DFT results

Within HSE06 on r²SCAN geometries, a Zn atom (bonded to 4 O; 3.62 Å from the defect) at interstitial H (charge -1; as a hydroxyl; nearest metals Ga at 2.3 Å, In at 2.8 Å, In at 2.9 Å, In at 3.2 Å and In at 3.3 Å) in amorphous InGaZnO₄ (remark: such values missed their lab check; a learned potential made the glass; it may ionize in a larger cell; metals trap two of the electrons, and in HSE06 such forms are almost never as stable as charge +1) is found to have a quadrupole coupling C_Q of ⁶⁷Zn of 28.0 MHz.